Q: What does r²SCAN+rVV10 give for the band of the symmetric N-H stretch of NH2 bonded to Hf (2 modes per cell) at the reacting site after the step N-Hf(NH2)(NMe2)2* + NH3 → N-Hf(NH2)2(NMe2)* + HNMe2 (earlier: Hf(NMe2)4 binds at N-H and loses NMe2 as HNMe2, then NH3 replaces the grafted group's NMe2 with NH2, releasing HNMe2) on β-Si₃N₄(0001) with NH₂ and NH coverages of 6.0 and 6.0 nm⁻² (1.5 nm² cell) (remark: such values missed their lab check in r2SCAN+rVV10; the product may have lower forms)?
A: The min. harmonic freq. in the band is 3480 cm-1 and the harmonic wave number of the uppermost mode in the band is 3505 cm-1.

Q: What does r²SCAN+rVV10 give for the band of the Si-O stretch of OH bonded to Si (mixed with the motion of the slab's own bonds; 3 modes per cell) at the reacting site after the step O-HfCl3* + HCOOH → O-HfCl2(O2CH)* + HCl (earlier: HfCl4 binds at O-H and loses Cl as HCl) on hydroxylated α-cristobalite SiO₂(101) (single silanols, 4.9 OH/nm²) (1.6 nm² cell) (remark: such values missed their lab check in r2SCAN+rVV10; the product may have lower forms)?
A: The min. harmonic freq. in the band is 947 cm-1, the harmonic wave number of the uppermost mode in the band is 983 cm-1, the harmonic IR band position for out-of-plane polarization is 954 cm-1 and the ω_harm (E ∥ surface) is 962 cm-1.